amorphous gallium-zinc oxide (1:2 Ga:Zn), O atom (bonded to 1 Ga and 2 Zn; 3.82 Å from the defect) at an O vacancy (charge +2; the missing O was bonded to 1 Ga and 3 Zn; nearest metals Zn at 2.3 Å, Zn at 2.4 Å, Zn at 2.7 Å, Ga at 3.0 Å and Ga at 3.5 Å) by r2SCAN (remark: not checked against measurements; a learned potential made the glass; without the cell's charged background, about 0.2 eV higher per unit of positive charge; with the core hole its sign may differ) -> initial-state O 1s binding energy relative to the average for oxygen in the defect-free film -0.08 eV, initial-state O 1s core-level binding energy shift relative to the same atom in the defect-free structure -0.04 eV
amorphous indium-zinc oxide (1:1 In:Zn), O atom (bonded to 1 In and 2 Zn; 2.63 Å from the defect) at an O vacancy with one H 2.2 Å away (charge -1; as H on metal; the missing O was bonded to 2 In and 1 Zn; the metals nearest to the vacant site are In at 1.6 Å, In at 1.8 Å, Zn at 2.3 Å, In at 3.2 Å and In at 3.3 Å) by r2SCAN (remark: not checked against measurements; a learned potential made the glass; the structure isn't a minimum in HSE06; it may ionize in a larger cell; metals trap two of the electrons, and in HSE06 such forms are almost never as stable as charge +1; without the cell's charged background, about 0.2 eV higher per unit of positive charge; with the core hole its sign may differ) -> initial-state O 1s binding energy relative to the average for oxygen in the defect-free film -0.57 eV, initial-state O 1s core-level binding energy shift relative to the same atom in the defect-free structure -0.22 eV
amorphous indium-gallium oxide (1:1 In:Ga), O atom (bonded to 1 In and 2 Ga; 3.89 Å from the defect) at interstitial H (charge -1; as H on metal; nearest metals In at 1.8 Å, In at 2.2 Å, In at 2.5 Å, Ga at 3.0 Å and Ga at 3.2 Å) by r2SCAN (remark: not checked against measurements; a learned potential made the glass; usually not the lowest form at this charge; without the cell's charged background, about 0.2 eV higher per unit of positive charge; with the core hole its sign may differ) -> initial-state O 1s binding energy relative to the average for oxygen in the defect-free film 0.40 eV, initial-state O 1s core-level binding energy shift relative to the same atom in the defect-free structure -0.09 eV
amorphous oxide with a metal composition of In:Ga:Zn = 4:2:3, O atom (bonded to 3 In; 3.41 Å from the defect) at an O vacancy (charge 0; the missing O was bonded to 2 In and 2 Zn; nearest metals Zn at 1.8 Å, In at 1.9 Å, Zn at 2.1 Å, In at 2.4 Å and Ga at 3.4 Å) by r2SCAN (remark: not checked against measurements; a learned potential made the glass; with the core hole its sign may differ) -> initial-state O 1s binding energy relative to the average for oxygen in the defect-free film -0.08 eV, initial-state O 1s core-level binding energy shift relative to the same atom in the defect-free structure 0.09 eV
amorphous oxide with a metal composition of In:Ga:Zn = 2:3:1, O atom (neighbours Ga at 1.85 Å (which has 4 O), In at 2.09 Å (5 O), In at 2.14 Å (4 O); 2.57 Å from the defect) at an O vacancy (charge +2; the missing O was bonded to 3 In; nearest metals In at 2.2 Å, In at 2.4 Å, In at 2.7 Å, Ga at 2.8 Å and Zn at 3.3 Å) by r2SCAN (remark: not checked against measurements; a learned potential made the glass; without the cell's charged background, about 0.2 eV higher per unit of positive charge; with the core hole its sign may differ) -> initial-state O 1s binding energy relative to the average for oxygen in the defect-free film 0.42 eV, initial-state O 1s core-level binding energy shift relative to the same atom in the defect-free structure 0.77 eV
melt-quenched amorphous InGaZnO4 (quench rate 3 K/ps), O atom (bonded to 3 Ga; 3.09 Å from the defect) at an O vacancy with one H 2.1 Å away (charge -1; as H on metal; the missing O was bonded to 2 In, 1 Ga and 1 Zn; the metals nearest to the vacant site are In at 1.3 Å, In at 2.1 Å, Ga at 2.3 Å, Zn at 2.7 Å and Ga at 3.4 Å) by r2SCAN (remark: not checked against measurements; a learned potential made the glass; metals trap two of the electrons, and in HSE06 such forms are almost never as stable as charge +1; without the cell's charged background, about 0.2 eV higher per unit of positive charge; with the core hole its sign may differ) -> initial-state O 1s binding energy relative to the average for oxygen in the defect-free film 0.47 eV, initial-state O 1s core-level binding energy shift relative to the same atom in the defect-free structure 0.35 eV
amorphous gallium-zinc oxide (1:1 Ga:Zn), O atom (bonded to 2 Ga and 1 Zn; 3.11 Å from the defect) at an O vacancy (charge +2; the missing O was bonded to 2 Ga and 1 Zn; nearest metals Ga at 3.0 Å, Zn at 3.0 Å, Ga at 3.0 Å, Ga at 3.0 Å and Ga at 3.7 Å) by r2SCAN (remark: not checked against measurements; a learned potential made the glass; includes a lasting rearrangement of the glass; without the cell's charged background, about 0.2 eV higher per unit of positive charge; with the core hole its sign may differ) -> initial-state O 1s binding energy relative to the average for oxygen in the defect-free film 0.07 eV, initial-state O 1s core-level binding energy shift relative to the same atom in the defect-free structure -0.04 eV
amorphous indium-zinc oxide (5:1 In:Zn), O atom (bonded to 3 In; 2.96 Å from the defect) at interstitial H (charge -1; as H on metal; nearest metals In at 1.8 Å, In at 2.1 Å, In at 2.8 Å, In at 3.1 Å and In at 3.2 Å) by r2SCAN (remark: not checked against measurements; a learned potential made the glass; usually not the lowest form at this charge; without the cell's charged background, about 0.2 eV higher per unit of positive charge; with the core hole its sign may differ) -> initial-state O 1s binding energy relative to the average for oxygen in the defect-free film -0.56 eV, initial-state O 1s core-level binding energy shift relative to the same atom in the defect-free structure -0.04 eV
amorphous indium-gallium oxide (3:1 In:Ga), O atom (bonded to 1 In and 2 Ga; 2.42 Å from the defect) at an O vacancy (charge +2; the missing O was bonded to 3 In and 1 Ga; nearest metals In at 1.9 Å, In at 2.2 Å, Ga at 2.4 Å, In at 2.6 Å and In at 3.3 Å) by r2SCAN (remark: not checked against measurements; a learned potential made the glass; without the cell's charged background, about 0.2 eV higher per unit of positive charge; with the core hole its sign may differ) -> initial-state O 1s binding energy relative to the average for oxygen in the defect-free film 0.93 eV, initial-state O 1s core-level binding energy shift relative to the same atom in the defect-free structure 0.93 eV
amorphous gallium-zinc oxide (5:1 Ga:Zn), O atom (bonded to 3 Ga; 3.88 Å from the defect) at an O vacancy (charge +2; the missing O was bonded to 3 Ga; nearest metals Ga at 2.3 Å, Ga at 2.3 Å, Ga at 2.9 Å, Ga at 3.0 Å and Zn at 3.3 Å) by r2SCAN (remark: not checked against measurements; a learned potential made the glass; includes a lasting rearrangement of the glass; without the cell's charged background, about 0.2 eV higher per unit of positive charge; with the core hole its sign may differ) -> initial-state O 1s binding energy relative to the average for oxygen in the defect-free film 0.25 eV, initial-state O 1s core-level binding energy shift relative to the same atom in the defect-free structure 0.08 eV
amorphous In-Ga oxide (In:Ga = 2:1), O atom (bonded to 2 In and 2 Ga; 3.04 Å from the defect) at interstitial H (charge +1; as a hydroxyl; nearest metals In at 2.4 Å, In at 2.4 Å, In at 2.7 Å, Ga at 2.7 Å and Ga at 2.9 Å) by r2SCAN (remark: not checked against measurements; a learned potential made the glass; without the cell's charged background, about 0.2 eV higher per unit of positive charge; with the core hole its sign may differ) -> initial-state O 1s binding energy relative to the average for oxygen in the defect-free film 0.25 eV, initial-state O 1s core-level binding energy shift relative to the same atom in the defect-free structure -0.01 eV
amorphous In-Zn oxide (In:Zn = 1:5), O atom (bonded to 1 In and 3 Zn; 3.81 Å from the defect) at interstitial H (charge -1; as H on metal; nearest metals Zn at 1.6 Å, Zn at 1.6 Å, Zn at 2.6 Å, Zn at 2.7 Å and Zn at 2.9 Å) by r2SCAN (remark: not checked against measurements; a learned potential made the glass; the structure isn't a minimum in HSE06; usually not the lowest form at this charge; includes a lasting rearrangement of the glass; without the cell's charged background, about 0.2 eV higher per unit of positive charge; with the core hole its sign may differ) -> initial-state O 1s binding energy relative to the average for oxygen in the defect-free film -0.34 eV, initial-state O 1s core-level binding energy shift relative to the same atom in the defect-free structure -0.02 eV
amorphous In-Ga-Zn oxide (In:Ga:Zn = 1:4:1), O atom (bonded to 1 In and 2 Ga; 2.54 Å from the defect) at an O vacancy holding one H (charge -1; as H on metal; the missing O was bonded to 1 In and 3 Ga; nearest metals Ga at 1.8 Å, Ga at 2.0 Å, In at 2.5 Å, Ga at 2.5 Å and Ga at 3.1 Å) by r2SCAN (remark: not checked against measurements; a learned potential made the glass; metals trap two of the electrons, and in HSE06 such forms are almost never as stable as charge +1; without the cell's charged background, about 0.2 eV higher per unit of positive charge; with the core hole its sign may differ) -> initial-state O 1s binding energy relative to the average for oxygen in the defect-free film 0.16 eV, initial-state O 1s core-level binding energy shift relative to the same atom in the defect-free structure 0.10 eV
amorphous oxide with a metal composition of In:Ga:Zn = 3:2:1, O atom (bonded to 2 In and 1 Ga; 2.77 Å from the defect) at interstitial H (charge -1; as a hydroxyl; nearest metals Ga at 2.3 Å, Ga at 2.6 Å, Zn at 2.6 Å, Ga at 2.7 Å and In at 2.9 Å) by r2SCAN (remark: not checked against measurements; a learned potential made the glass; it may ionize in a larger cell; metals trap two of the electrons, and in HSE06 such forms are almost never as stable as charge +1; without the cell's charged background, about 0.2 eV higher per unit of positive charge; with the core hole its sign may differ) -> initial-state O 1s binding energy relative to the average for oxygen in the defect-free film 0.45 eV, initial-state O 1s core-level binding energy shift relative to the same atom in the defect-free structure 0.10 eV
Ga2O3 with an amorphous structure, O atom (bonded to 3 Ga; 3.17 Å from the defect) at an O vacancy (charge 0; the missing O was bonded to 2 Ga; nearest metals Ga at 1.4 Å, Ga at 1.6 Å, Ga at 2.7 Å, Ga at 3.6 Å and Ga at 3.6 Å) by r2SCAN (remark: not checked against measurements; a learned potential made the glass; with the core hole its sign may differ) -> initial-state O 1s binding energy relative to the average for oxygen in the defect-free film -0.06 eV, initial-state O 1s core-level binding energy shift relative to the same atom in the defect-free structure -0.10 eV
amorphous gallium-zinc oxide (2:1 Ga:Zn), O atom (bonded to 3 Ga; 3.93 Å from the defect) at an O vacancy (charge 0; the missing O was bonded to 2 Ga and 1 Zn; nearest metals Ga at 1.4 Å, Ga at 1.7 Å, Zn at 2.1 Å, Ga at 3.5 Å and Ga at 3.8 Å) by r2SCAN (remark: not checked against measurements; a learned potential made the glass; with the core hole its sign may differ) -> initial-state O 1s binding energy relative to the average for oxygen in the defect-free film 0.32 eV, initial-state O 1s core-level binding energy shift relative to the same atom in the defect-free structure -0.06 eV
amorphous oxide with a metal composition of In:Ga:Zn = 4:1:1, O atom (neighbours In at 2.17 Å (which has 6 O), In at 2.19 Å (6 O), In at 2.35 Å (6 O), In at 2.40 Å (5 O); 3.86 Å from the defect) at an O vacancy (charge 0; the missing O was bonded to 4 In; nearest metals In at 1.8 Å, In at 2.0 Å, In at 2.4 Å, In at 2.7 Å and In at 3.6 Å) by r2SCAN (remark: not checked against measurements; a learned potential made the glass; it may ionize in a larger cell; with the core hole its sign may differ) -> initial-state O 1s binding energy relative to the average for oxygen in the defect-free film -0.01 eV, initial-state O 1s core-level binding energy shift relative to the same atom in the defect-free structure 0.42 eV
amorphous oxide with a metal composition of In:Ga:Zn = 1:1:4, O atom (bonded to 1 Ga and 2 Zn; 2.90 Å from the defect) at an O vacancy with one H 3.6 Å away (charge -1; as H on metal; the missing O was bonded to 2 In and 2 Zn; the metals nearest to the vacant site are In at 1.8 Å, In at 2.1 Å, Zn at 2.3 Å, Zn at 2.4 Å and In at 3.5 Å) by r2SCAN (remark: not checked against measurements; a learned potential made the glass; it may ionize in a larger cell; metals trap two of the electrons, and in HSE06 such forms are almost never as stable as charge +1; without the cell's charged background, about 0.2 eV higher per unit of positive charge; with the core hole its sign may differ) -> initial-state O 1s binding energy relative to the average for oxygen in the defect-free film -0.48 eV, initial-state O 1s core-level binding energy shift relative to the same atom in the defect-free structure 0.19 eV
amorphous oxide with a metal composition of In:Ga:Zn = 1:2:1, O atom (bonded to 1 Ga and 2 Zn; 1.75 Å from the defect) at an O vacancy holding two H (charge +2; as one H on metal and a hydroxyl; the missing O was bonded to 2 Ga and 1 Zn; nearest metals Ga at 1.7 Å, Zn at 2.1 Å, Ga at 2.9 Å, Ga at 3.1 Å and Zn at 3.3 Å) by r2SCAN (remark: not checked against measurements; a learned potential made the glass; includes a lasting rearrangement of the glass; without the cell's charged background, about 0.2 eV higher per unit of positive charge; with the core hole its sign may differ) -> initial-state O 1s binding energy relative to the average for oxygen in the defect-free film -0.09 eV, initial-state O 1s core-level binding energy shift relative to the same atom in the defect-free structure 0.34 eV
amorphous Ga-Zn oxide (Ga:Zn = 1:5), O atom (bonded to 4 Zn; 3.00 Å from the defect) at interstitial H (charge -1; as H on metal; nearest metals Zn at 1.6 Å, Ga at 1.7 Å, Ga at 3.1 Å, Zn at 3.2 Å and Zn at 3.4 Å) by r2SCAN (remark: not checked against measurements; a learned potential made the glass; usually not the lowest form at this charge; without the cell's charged background, about 0.2 eV higher per unit of positive charge; with the core hole its sign may differ) -> initial-state O 1s binding energy relative to the average for oxygen in the defect-free film 0.16 eV, initial-state O 1s core-level binding energy shift relative to the same atom in the defect-free structure 0.21 eV
amorphous indium-gallium oxide (1:5 In:Ga), O atom (neighbours Ga at 1.90 Å (which has 4 O), Ga at 1.98 Å (4 O), Ga at 2.01 Å (4 O); 1.87 Å from the defect) at an O vacancy (charge +2; the missing O was bonded to 3 Ga; nearest metals Ga at 1.8 Å, Ga at 1.9 Å, Ga at 3.3 Å, Ga at 3.5 Å and Ga at 3.6 Å) by r2SCAN (remark: not checked against measurements; a learned potential made the glass; includes a lasting rearrangement of the glass; without the cell's charged background, about 0.2 eV higher per unit of positive charge; with the core hole its sign may differ) -> initial-state O 1s binding energy relative to the average for oxygen in the defect-free film 1.08 eV, initial-state O 1s core-level binding energy shift relative to the same atom in the defect-free structure 1.28 eV
amorphous In-Ga-Zn oxide (In:Ga:Zn = 3:1:1), O atom (bonded to 2 In; to 3 In without the defect; 1.92 Å from the defect) at an O vacancy with one H 3.6 Å away (charge -1; as H on metal; the missing O was bonded to 3 In; the metals nearest to the vacant site are Ga at 1.7 Å, In at 1.7 Å, In at 2.3 Å, In at 3.1 Å and In at 3.1 Å) by r2SCAN (remark: not checked against measurements; a learned potential made the glass; it may ionize in a larger cell; metals trap two of the electrons, and in HSE06 such forms are almost never as stable as charge +1; without the cell's charged background, about 0.2 eV higher per unit of positive charge; with the core hole its sign may differ) -> initial-state O 1s binding energy relative to the average for oxygen in the defect-free film -0.97 eV, initial-state O 1s core-level binding energy shift relative to the same atom in the defect-free structure -0.32 eV
amorphous indium-gallium oxide (1:2 In:Ga), O atom (bonded to 1 In and 2 Ga; 3.28 Å from the defect) at an O vacancy holding one H (charge -1; as H on metal; the missing O was bonded to 1 In and 2 Ga; nearest metals Ga at 1.7 Å, Ga at 1.9 Å, In at 2.2 Å, In at 3.2 Å and Ga at 3.5 Å) by r2SCAN (remark: not checked against measurements; a learned potential made the glass; the structure isn't a minimum in HSE06; metals trap two of the electrons, and in HSE06 such forms are almost never as stable as charge +1; without the cell's charged background, about 0.2 eV higher per unit of positive charge; with the core hole its sign may differ) -> initial-state O 1s binding energy relative to the average for oxygen in the defect-free film -0.36 eV, initial-state O 1s core-level binding energy shift relative to the same atom in the defect-free structure -0.17 eV
amorphous In-Ga-Zn oxide (In:Ga:Zn = 1:1:2), O atom (bonded to 1 Ga and 2 Zn; 3.21 Å from the defect) at interstitial H (charge -1; as H on metal; nearest metals Ga at 1.6 Å, In at 2.2 Å, Zn at 2.6 Å, Zn at 2.7 Å and Ga at 3.6 Å) by r2SCAN (remark: not checked against measurements; a learned potential made the glass; usually not the lowest form at this charge; includes a lasting rearrangement of the glass; without the cell's charged background, about 0.2 eV higher per unit of positive charge; with the core hole its sign may differ) -> initial-state O 1s binding energy relative to the average for oxygen in the defect-free film -0.33 eV, initial-state O 1s core-level binding energy shift relative to the same atom in the defect-free structure -0.18 eV
amorphous In-Zn oxide (In:Zn = 1:3), O atom (bonded to 4 Zn; 3.07 Å from the defect) at two interstitial H from a split H2 (charge 0; as one H on metal and a hydroxyl; the metals nearest to either H are Zn at 1.6 Å, Zn at 1.7 Å, Zn at 2.5 Å, Zn at 2.5 Å and In at 2.7 Å) by r2SCAN (remark: not checked against measurements; a learned potential made the glass; includes a lasting rearrangement of the glass; with the core hole its sign may differ) -> initial-state O 1s binding energy relative to the average for oxygen in the defect-free film 0.42 eV, initial-state O 1s core-level binding energy shift relative to the same atom in the defect-free structure 0.02 eV
amorphous In-Ga-Zn oxide (In:Ga:Zn = 10:1:1), O atom (bonded to 3 In and 1 Zn; 3.31 Å from the defect) at an O vacancy holding one H (charge +1; as H on metal; the missing O was bonded to 2 Ga and 1 Zn; nearest metals Ga at 1.8 Å, Zn at 1.9 Å, Ga at 2.8 Å, Ga at 3.2 Å and In at 3.5 Å) by r2SCAN (remark: not checked against measurements; a learned potential made the glass; without the cell's charged background, about 0.2 eV higher per unit of positive charge; with the core hole its sign may differ) -> initial-state O 1s binding energy relative to the average for oxygen in the defect-free film 0.31 eV, initial-state O 1s core-level binding energy shift relative to the same atom in the defect-free structure -0.09 eV
amorphous oxide with a metal composition of In:Ga:Zn = 5:1:3, O atom (bonded to 1 In, 1 Ga and 2 Zn; to 1 Ga and 2 Zn without the defect; 2.92 Å from the defect) at an O vacancy holding two H (charge +2; as one H on metal and a hydroxyl; the missing O was bonded to 2 In and 2 Zn; nearest metals In at 1.9 Å, Zn at 2.1 Å, Zn at 2.2 Å, In at 2.6 Å and Zn at 3.7 Å) by r2SCAN (remark: not checked against measurements; a learned potential made the glass; without the cell's charged background, about 0.2 eV higher per unit of positive charge; with the core hole its sign may differ) -> initial-state O 1s binding energy relative to the average for oxygen in the defect-free film 0.70 eV, initial-state O 1s core-level binding energy shift relative to the same atom in the defect-free structure 0.24 eV
amorphous oxide with a metal composition of In:Ga:Zn = 1:3:2, O atom (bonded to 3 Ga; 2.17 Å from the defect) at interstitial H (charge -1; as a hydroxyl; nearest metals Zn at 2.6 Å, Zn at 2.7 Å, Ga at 2.7 Å, In at 2.8 Å and Ga at 2.9 Å) by r2SCAN (remark: not checked against measurements; a learned potential made the glass; metals trap two of the electrons, and in HSE06 such forms are almost never as stable as charge +1; without the cell's charged background, about 0.2 eV higher per unit of positive charge; with the core hole its sign may differ) -> initial-state O 1s binding energy relative to the average for oxygen in the defect-free film 0.79 eV, initial-state O 1s core-level binding energy shift relative to the same atom in the defect-free structure 0.16 eV
amorphous indium-zinc oxide (1:2 In:Zn), O atom (bonded to 2 In and 2 Zn; 3.75 Å from the defect) at interstitial H (charge -1; as a hydroxyl; nearest metals Zn at 2.4 Å, Zn at 2.4 Å, In at 2.6 Å, In at 2.7 Å and Zn at 2.7 Å) by r2SCAN (remark: not checked against measurements; a learned potential made the glass; it may ionize in a larger cell; metals trap two of the electrons, and in HSE06 such forms are almost never as stable as charge +1; includes a lasting rearrangement of the glass; without the cell's charged background, about 0.2 eV higher per unit of positive charge; with the core hole its sign may differ) -> initial-state O 1s binding energy relative to the average for oxygen in the defect-free film -0.07 eV, initial-state O 1s core-level binding energy shift relative to the same atom in the defect-free structure -0.44 eV
amorphous indium-zinc oxide (2:1 In:Zn), O atom (bonded to 3 In and 1 Zn; 3.25 Å from the defect) at interstitial H (charge +1; as a hydroxyl; nearest metals Zn at 2.4 Å, Zn at 2.5 Å, In at 2.6 Å, Zn at 2.6 Å and Zn at 3.0 Å) by r2SCAN (remark: not checked against measurements; a learned potential made the glass; without the cell's charged background, about 0.2 eV higher per unit of positive charge; with the core hole its sign may differ) -> initial-state O 1s binding energy relative to the average for oxygen in the defect-free film 0.29 eV, initial-state O 1s core-level binding energy shift relative to the same atom in the defect-free structure 0.12 eV
amorphous oxide with a metal composition of In:Ga:Zn = 2:1:2, O atom (bonded to 2 In and 1 Ga; 3.53 Å from the defect) at two interstitial H from a split H2 (charge 0; as one H on metal and a hydroxyl; the metals nearest to either H are In at 1.9 Å, Zn at 2.4 Å, Zn at 2.4 Å, Zn at 2.5 Å and Zn at 2.5 Å) by r2SCAN (remark: not checked against measurements; a learned potential made the glass; with the core hole its sign may differ) -> initial-state O 1s binding energy relative to the average for oxygen in the defect-free film -0.53 eV, initial-state O 1s core-level binding energy shift relative to the same atom in the defect-free structure -0.02 eV
amorphous oxide with a metal composition of In:Ga:Zn = 2:1:1, O atom (bonded to 2 In and 1 Zn; to 3 In and 1 Zn without the defect; 3.06 Å from the defect) at an O vacancy (charge +2; the missing O was bonded to 1 In and 2 Ga; nearest metals Ga at 1.7 Å, Ga at 2.2 Å, In at 2.3 Å, Zn at 3.1 Å and In at 3.3 Å) by r2SCAN (remark: not checked against measurements; a learned potential made the glass; includes a lasting rearrangement of the glass; without the cell's charged background, about 0.2 eV higher per unit of positive charge; with the core hole its sign may differ) -> initial-state O 1s binding energy relative to the average for oxygen in the defect-free film -0.14 eV, initial-state O 1s core-level binding energy shift relative to the same atom in the defect-free structure -0.33 eV